DFT results

CdTa2N3 (space group P6_3/mcm) | r²SCAN | modulus of rigidity (G): 150 GPa | elastic modulus (E): 382 GPa